Computed values

compound  case  functional  remark  activation energy relative to the separately adsorbed reactants [eV]
step in which adsorbed MoO$_{2}$(CH$_{3}$)I and adsorbed H react to give adsorbed MoO$_{2}$I and adsorbed CH$_{4}$ on Mo(110)  -  RPBE//rev-vdW-DF2  the saddle is only one stage's, and another may be higher; DFT didn't follow the whole path  0.48
step in which adsorbed CH$_{3}$C(C)CH and adsorbed O react to give adsorbed CH$_{3}$C(C)C and adsorbed OH on Ru(0001)  -  rev-vdW-DF2  this method missed its lab check  1.73
reaction Rh(cod)(Cp)* + O* → Rh(cyclo[CCHCHCHCH])(cod)* + OH* on Rh(111) precovered with 7.6 O per nm²  1.57 nm² cell, cod: 1,5-cyclooctadiene  optB88-vdW//rev-vdW-DF2  the same calculation in rev-vdW-DF2 missed its lab check on clean surfaces' barriers; the layer rearranges into a higher form than its reference, and a lower one may exist; the search may have missed a lower arrangement of the layer  0.55